Calculated properties

Formula & Method & Energy relative to the initial configuration [eV] \\
\hline
Si: silicon with 3 Ag and 1 H added, structure a736f1 & PBEsol & -1.32 \\
HfO2: monoclinic HfO2 with 2 O added, in charge state −2, structure 8f466c & PBEsol & 0.10 \\